DFT results

The (311) face of Al1 N8 Ta7 (Fm-3m) (half a plane of Ta termination above N) was studied in r2SCAN meta-GGA, where its work function equals 3.63 eV. The (001) face of Au1 Na4 Tl1 (Fmmm) (2 Na termination above Tl) was studied in r2SCAN meta-GGA, where its work function equals 2.73 eV.